Computed values

r²SCAN+rVV10 on rescaled rev-vdW-DF2 geometries gives substitutional Zr at the Al site 2.2 Å below the Al/Ir-terminated IrAl(110) surface (remark: the same calculation in rev-vdW-DF2 missed its lab check on pure metals) a formation energy of substitutional Zr on the Al site (referenced to the elemental solids) of 0.45 eV and an E_seg (vs. equivalent site 4.4 Å deep, negative when this site is preferred) of -0.40 eV. rev-vdW-DF2 gives sulfur substituted for one titanium atom lying 4.2 Å beneath the aluminum-terminated (110) surface of gamma TiAl (planes indexed using the cell with four atoms) (remark: this method missed its lab check on pure metals) an incorporation energy of S in place of Ti (vs. gaseous H2S less H2 for S, crystalline Ti for the removed atom) of -0.02 eV. r²SCAN+rVV10 on rescaled rev-vdW-DF2 geometries predicts that F in place of one Pd atom 2.3 Å below the Pd(111) surface (remark: the same calculation in rev-vdW-DF2 missed its lab check on pure metals) has an incorporation energy of F in place of Pd (F supplied by gaseous HF minus ½ H2, displaced atom going to crystalline Pd) of 2.59 eV and an E_seg (vs. equivalent site 4.5 Å deep, negative when this site is preferred) of 0.02 eV. rev-vdW-DF2 gives substitutional Pt on one Si site 4.5 Å below the Si-terminated IrSi(011) surface (unit cell with b < a < c) (remark: this method missed its lab check on pure metals; a whole plane shifted sideways, so it may depend on the slab's size) a formation energy of substitutional Pt on the Si site (referenced to the elemental solids) of 2.95 eV. rev-vdW-DF2 gives substitutional W on one Si site 1.9 Å below the Si-terminated TaSi2(10-12) surface (remark: this method missed its lab check on pure metals) a formation energy of substitutional W on the Si site (referenced to the elemental solids) of 2.03 eV and an E_seg (vs. equivalent site 4.2 Å deep, negative when this site is preferred) of -0.30 eV. BEEF-vdW on rescaled rev-vdW-DF2 geometries predicts that Ta-doped Mo(110) (one substitutional Ta in the topmost layer) (remark: the same calculation in rev-vdW-DF2 missed its lab check on pure metals; run without spin, though it may be magnetic) has a formation energy of substitutional Ta on the Mo site (referenced to the elemental solids) of -0.48 eV and an E_seg (vs. equivalent site 4.4 Å deep, negative when this site is preferred) of 0.06 eV. BEEF-vdW on rescaled rev-vdW-DF2 geometries predicts that substitutional H on one Si site 4.6 Å below the Si-terminated NiSi2(111) surface (H sits at the side of the vacancy, whose formation is included) (remark: the same calculation in rev-vdW-DF2 missed its lab check on pure metals) has a substitution energy (H taken from gaseous ½ H2, Si returned to solid Si) of 1.17 eV. rev-vdW-DF2 gives substitutional P on one Si site 1.9 Å below the Si-terminated NbSi2(10-12) surface (remark: this method missed its lab check on pure metals) an E_subst for P replacing Si, with μ(P) = E(PH3, gas) − (3/2)E(H2, gas) and μ(Si) = E(solid Si) per atom of -0.75 eV and an E_seg (vs. equivalent site 4.1 Å deep, negative when this site is preferred) of -0.19 eV. r²SCAN+rVV10 on rescaled rev-vdW-DF2 geometries predicts that a single Cu-for-Si substitution 3.3 Å under the mixed Ni–Si termination of NiSi(010) (unit cell with b < a < c) (remark: the same calculation in rev-vdW-DF2 missed its lab check on pure metals) has a formation energy of substitutional Cu on the Si site (referenced to the elemental solids) of 1.21 eV and an E_seg (vs. equivalent site 5.0 Å deep, negative when this site is preferred) of -0.10 eV. BEEF-vdW on rescaled rev-vdW-DF2 geometries predicts that substitutional O on one Si site 4.5 Å below the Si-terminated CoSi2(111) surface (oxygen relaxes away from the ideal site) (remark: the same calculation in rev-vdW-DF2 missed its lab check on pure metals; the thin clean slab is slightly more stable with its upper planes slid; in this small cell a structure with slid planes lies lower) has an incorporation energy of O in place of Si (vs. gaseous H2O less H2 for O, crystalline Si for the removed atom) of 2.76 eV. RPBE on r²SCAN geometries predicts that Ga substituting for Ta in amorphous Ta2N (site-averaged) (remark: not checked against measurements; a learned potential made the glass) has a substitution energy with bulk Ga and bulk Ta as reference states of 1.48 eV. RPBE on rescaled rev-vdW-DF2 geometries predicts that a single P-for-Ti substitution 1.3 Å under the terminating Al plane of Al3Ti(110) (phosphorus relaxes away from the ideal site) (remark: the same calculation in rev-vdW-DF2 missed its lab check on pure metals) has an E_subst for P replacing Ti, with μ(P) = E(PH3, gas) − (3/2)E(H2, gas) and μ(Ti) = E(solid Ti) per atom of 1.97 eV and an E_seg (vs. equivalent site 4.0 Å deep, negative when this site is preferred) of 0.14 eV.